| crystal | symmetry | functional | result |
|---|---|---|---|
| monoclinic titanium pyroarsenate (TiAs2O7) | C2 | r²SCAN | D_calc 4.05 g/cm3; cohesive energy 4.92 eV per atom |
| monoclinic NbTeBr | C2/m | r2SCAN+D4 | D_calc 6.20 g/cm3; decomposition energy ΔEd (compound minus competing phases) 7 meV per atom; density of states at the Fermi energy 0.16 per eV per atom |
| monoclinic K4BaY6S12 | C2/m | r2SCAN+rVV10 | D_calc 3.28 g/cm3; decomposition energy ΔEd (compound minus competing phases) 34 meV per atom; cohesive energy 5.26 eV per atom |
| monoclinic LaHfF7 | P2_1/c | r²SCAN | D_calc 4.91 g/cm3; decomposition energy ΔEd (compound minus competing phases) 23 meV per atom; cohesive energy 6.07 eV per atom |
| tetragonal Hf4PdCu | P4/mmm | r2SCAN+rVV10 | D_calc 13.12 g/cm3; decomposition energy ΔEd (compound minus competing phases) 6 meV per atom; cohesive energy 6.25 eV per atom; density of states at the Fermi energy 0.56 per eV per atom |
| CaCu2Ga2 | I4/mmm | r²SCAN | D_calc 5.78 g/cm3; decomposition energy ΔEd (compound minus competing phases) 28 meV per atom; cohesive energy 3.44 eV per atom; density of states at the Fermi energy 0.45 per eV per atom |
| orthorhombic Sr2MgHfO5 | Ima2 | r²SCAN | D_calc 5.79 g/cm3; decomposition energy ΔEd (compound minus competing phases) 64 meV per atom; cohesive energy 6.16 eV per atom |
| rhombohedral LaInN2 | R-3m | r²SCAN | D_calc 7.60 g/cm3; decomposition energy ΔEd (compound minus competing phases) 103 meV per atom; cohesive energy 4.69 eV per atom |
| tetragonal BaCo2P4 | I4/mmm | r²SCAN | D_calc 5.22 g/cm3; cohesive energy 4.26 eV per atom; density of states at the Fermi energy 0.469 per eV per atom |
| cubic Sc4NiSb4 | P-43m | r²SCAN | D_calc 5.70 g/cm3; decomposition energy ΔEd (compound minus competing phases) 44 meV per atom; cohesive energy 4.47 eV per atom; density of states at the Fermi energy 0.19 per eV per atom |
| trigonal TlSi17Sb | P3m1 | r²SCAN | D_calc 3.20 g/cm3; decomposition energy ΔEd (compound minus competing phases) 50 meV per atom; cohesive energy 4.37 eV per atom |
| orthorhombic Nb4Rh17Te4 | C222 | r²SCAN | D_calc 10.08 g/cm3; decomposition energy ΔEd (compound minus competing phases) 42 meV per atom; cohesive energy 5.58 eV per atom; density of states at the Fermi energy 0.58 per eV per atom |